Computed values

Formula, Symmetry, Theory, Density [g/cm³], Mean NN distance [Å], Unit cell dimension a [Å], Lattice parameter b [Å], Cell parameter along the c axis [Å], Mean Cl–neighbor distance (6 nearest neighbors) [Å]
orthorhombic Cs₃BrCl₂, No. 63, DFT-r2SCAN, 3.400, 3.521, 14.71, 8.458, 8.630, 3.528